Within r2SCAN+rVV10, a neutral Ca atom on Al's site in bare AlN(10-10) surface (1.23 nm² surface cell) is found to have a Bader charge of the Ca atom (in the sixth atomic layer) of 1.42 e.